Simulation summary

According to r2SCAN meta-GGA, La6Ni6P17 (I-43m) has a CIE 1976 lightness of 75, a CIELAB red-green coordinate a* of -5, a CIELAB b* of 4 and a CIELAB chroma of 6.

At the r2SCAN meta-GGA level, Mg₄MnTa₃N₈ (No. 166) shows a CIE 1976 lightness of 53, a CIELAB red-green coordinate a* of -1, a CIELAB b* of -2 and a CIELAB chroma of 2.